Simulation summary

Formula; Symmetry; System; Functional; Remark; Highest-frequency Γ mode without LO–TO splitting [1/cm]
Bi4Se3O4; Amm2; -2.4% (010) biaxial strain; r2SCAN; without LO-TO splitting; 424
Pb4S3Se3Te2; P3m1; -; rVV10; without LO-TO splitting; 226